At the DFT-PBEsol level, Pb$_{5}$S$_{3}$Se$_{2}$ (space group R$\bar{3}$m, no. 166) (ε$_{biax}$ = +4.5% in the (0001) plane) shows an a-axis length of 4.416 Å, a c of 49.04 Å, a density of 7.759 g/cm^3, an average nearest-neighbor distance of 3.021 Å, a smallest first-neighbour distance of selenium of 3.072 Å and a first-shell Se bond distance (max.) of 3.075 Å.
According to rSCAN, TaW$_{2}$Mo$_{3}$N$_{6}$ (space group P3m1, no. 156) has an average DOS within approximately ±0.4 eV of the Fermi level of 0.656 states/eV per atom.
At the DFT-PBE level, CuNa$_{2}$SbI$_{6}$ (space group P4/m, no. 83) shows a calculated E$_{gap}$ of 0.0 eV.
According to revPBE, α-FeSO$_{4}$ (spins antiparallel between neighbouring (001) planes) has a calculated E$_{gap}$ of 0.4 eV.
At the DFT-PBE level, half-Heusler DyPtBi (remark: not the ground state) shows a net magnetization of 1.6 μB per atom.
According to SCAN, a two-dimensional crystal of WTe$_{2}$ (uniaxially strained by -3% along a shortest lattice vector) has an E$_{vac}$ − E$_{CBM}$ of 3.5 eV.
According to SCAN, MgCl$_{2}$ (space group P4$_{2}$/mnm, no. 136) (ε$_{biax}$ = +2% in the (001) plane) has an electron effective mass of 0.39 m0.
At the DFT-PBEsol level, GaBNAs (space group P3m1, no. 156) shows an average volume per atom of 13 A^3/atom.